First-principles data

r2SCAN run on CaCuSF (P4/nmm, tetragonal) finished: bulk over shear modulus = 2.03, longitudinal sound speed = 5.66 km/s, transverse sound speed = 3.08 km/s, mean sound speed = 3.44 km/s, Debye temperature = 415 K, minimum lattice thermal conductivity = 1.1 W/(m K)
r2SCAN+U run on Mn3CrSn2(PO4)6 (P1, triclinic) finished: bulk over shear modulus = 3.58, longitudinal sound speed = 7.07 km/s, transverse sound speed = 3.19 km/s, mean sound speed = 3.60 km/s, Debye temperature = 463 K, minimum lattice thermal conductivity = 1.4 W/(m K)
r2SCAN+rVV10 run on Zr2SeS3 (C2/m, monoclinic) finished: bulk over shear modulus = 1.89, longitudinal sound speed = 3.78 km/s, transverse sound speed = 2.10 km/s, mean sound speed = 2.34 km/s, Debye temperature = 241 K, minimum lattice thermal conductivity = 0.53 W/(m K)
r2SCAN run on Zr2NiRh (P21/m) (remark: metallic, and in good metals electrons carry most of the heat) finished: bulk over shear modulus = 4.14, longitudinal sound speed = 5.01 km/s, transverse sound speed = 2.14 km/s, mean sound speed = 2.42 km/s, Debye temperature = 278 K, minimum lattice thermal conductivity = 0.77 W/(m K)
r2SCAN+U run on Sr3MnHf2O9 (P-3m1, trigonal) finished: bulk over shear modulus = 1.61, longitudinal sound speed = 6.78 km/s, transverse sound speed = 3.95 km/s, mean sound speed = 4.38 km/s, Debye temperature = 558 K, minimum lattice thermal conductivity = 1.5 W/(m K)
r2SCAN run on Ca5Cu2Zn (I4/mcm, tetragonal) (remark: metallic, and in good metals electrons carry most of the heat) finished: bulk over shear modulus = 2.08, longitudinal sound speed = 4.18 km/s, transverse sound speed = 2.26 km/s, mean sound speed = 2.52 km/s, Debye temperature = 248 K, minimum lattice thermal conductivity = 0.53 W/(m K)
r2SCAN+rVV10 run on C16H18CuN4O12 (P-1, triclinic) finished: bulk over shear modulus = 2.22, longitudinal sound speed = 4.74 km/s, transverse sound speed = 2.52 km/s, mean sound speed = 2.81 km/s, Debye temperature = 407 K, minimum lattice thermal conductivity = 1.3 W/(m K)
r2SCAN run on Sr3Ni4Al2 (C2/m, monoclinic) (remark: metallic, and in good metals electrons carry most of the heat) finished: bulk over shear modulus = 2.02, longitudinal sound speed = 4.05 km/s, transverse sound speed = 2.21 km/s, mean sound speed = 2.47 km/s, Debye temperature = 264 K, minimum lattice thermal conductivity = 0.61 W/(m K)
r2SCAN+rVV10 run on MgCO3·3H2O nesquehonite finished: bulk over shear modulus = 2.61, longitudinal sound speed = 5.74 km/s, transverse sound speed = 2.89 km/s, mean sound speed = 3.24 km/s, Debye temperature = 472 K, minimum lattice thermal conductivity = 1.5 W/(m K)
r2SCAN run on Rh8Al (I4/mmm, tetragonal) (remark: metallic, and in good metals electrons carry most of the heat) finished: bulk over shear modulus = 2.10, longitudinal sound speed = 6.09 km/s, transverse sound speed = 3.29 km/s, mean sound speed = 3.67 km/s, Debye temperature = 456 K, minimum lattice thermal conductivity = 1.2 W/(m K)
r2SCAN run on EuSn3 (Pm-3m, cubic) (remark: metallic, and in good metals electrons carry most of the heat) finished: bulk over shear modulus = 1.67, longitudinal sound speed = 3.42 km/s, transverse sound speed = 1.98 km/s, mean sound speed = 2.19 km/s, Debye temperature = 218 K, minimum lattice thermal conductivity = 0.46 W/(m K)
r2SCAN+rVV10 run on Nb2SeS3 (R-3m, rhombohedral) (remark: metallic, and in good metals electrons carry most of the heat) finished: bulk over shear modulus = 1.81, longitudinal sound speed = 4.02 km/s, transverse sound speed = 2.27 km/s, mean sound speed = 2.52 km/s, Debye temperature = 274 K, minimum lattice thermal conductivity = 0.63 W/(m K)
r2SCAN+rVV10 run on SiAsS (P-1) finished: bulk over shear modulus = 1.79, longitudinal sound speed = 3.62 km/s, transverse sound speed = 2.05 km/s, mean sound speed = 2.28 km/s, Debye temperature = 238 K, minimum lattice thermal conductivity = 0.53 W/(m K)
r2SCAN run on K2In2B2P4O16(OH)2 (P-1, triclinic) finished: bulk over shear modulus = 2.18, longitudinal sound speed = 5.30 km/s, transverse sound speed = 2.83 km/s, mean sound speed = 3.16 km/s, Debye temperature = 410 K, minimum lattice thermal conductivity = 1.2 W/(m K)
r2SCAN run on MoFe5 (F-43m, cubic) (remark: metallic, and in good metals electrons carry most of the heat) finished: bulk over shear modulus = 1.74, longitudinal sound speed = 5.70 km/s, transverse sound speed = 3.25 km/s, mean sound speed = 3.61 km/s, Debye temperature = 464 K, minimum lattice thermal conductivity = 1.3 W/(m K)
r2SCAN run on Ti6ZnAl (P4/mmm, tetragonal) (remark: metallic, and in good metals electrons carry most of the heat) finished: bulk over shear modulus = 1.70, longitudinal sound speed = 6.34 km/s, transverse sound speed = 3.64 km/s, mean sound speed = 4.05 km/s, Debye temperature = 474 K, minimum lattice thermal conductivity = 1.2 W/(m K)